Computed values

rev-vdW-DF2 predicts that cyclo[C(CH2CH3)(O)CCHCHCH]_ad + O_ad → cyclo[C(CH2CH3)(O)CCCHCH]_ad + OH_ad on the (10-15) surface of Ru (remark: not checked against measurements) has an energy of reaction with all species adsorbed separately of 0.18 eV.
r²SCAN+rVV10//rev-vdW-DF2 gives the formation of 2 NH2* from N2H4* on Rh(111) at a precoverage of 4.0 NH nm⁻² (1.01 nm² of surface per periodic cell) (remark: not checked against measurements; the slab's lower magnetic state isn't used) an energy of reaction with all species adsorbed separately of -1.35 eV.
optB88-vdW//r²SCAN+rVV10 predicts that the reaction MoO2Cl2 → MoO2Cl* + Cl* at a full inhibitor layer of trimethoxy(propyl)silane (bound by Si(nPr)(OMe)3 → SiC6H15O3* + ½ H2; 1.8 per nm²), less one molecule per cell, on bare Pt(111) surface (cell footprint 1.67 nm²) (remark: not checked against measurements) has a reaction energy before product desorption, relative to the separated reactants of -1.95 eV.
rev-vdW-DF2 predicts that the reaction SiCH3* → CH3* + Si* on Ni(111) (remark: not checked against measurements) has an energy of reaction with all species adsorbed separately of 0.62 eV.
optB88-vdW//rev-vdW-DF2 predicts that *SiClOCH(CH3)2 → *CH3CH(CH3)O + *SiCl on the Si-terminated (111) facet of C54-TiSi2 (remark: not checked against measurements) has an energy of reaction with all species adsorbed separately of 0.33 eV.
ωB97M-V//r²SCAN+rVV10 predicts that the reaction O-[C6H15Si]* + HfCp(NMe2)3 → O-Hf(C5H5)(NMe2)2* + [C6H15Si]NMe2 (HfCp(NMe2)3 = (cyclopentadienyl)tris(dimethylamido)hafnium) at a full inhibitor layer of butyl(dimethylamino)dimethylsilane (bound by SiMe2(nBu)(NMe2) + H* → SiC6H15* + C2H7N; 2.1 per nm²) on OH-terminated amorphous SiO2 (4.1 OH nm⁻²) (cell footprint 1.45 nm²) (remark: not checked against measurements; one patch of a glass that a learned potential made; the separated products may be too high; the slab has a lower form) has an energy of the separated products relative to the separated reactants of -0.02 eV.
rev-vdW-DF2 predicts that the surface reaction Ni(cyclo[CCHCHCHCH])(NO)(ads) → Ni(NO)(ads) + cyclo[CCHCHCHCH](ads) on NiSi2(111) (Si termination) (remark: this method puts whole depositions too far uphill) has an energy of reaction with all species adsorbed separately of 0.36 eV.
r²SCAN+rVV10//rev-vdW-DF2 gives CHNH(ads) → HCN(ads) + H(ads) on the Mo(110) surface (remark: not checked against measurements) an energy of reaction with all species adsorbed separately of -0.73 eV.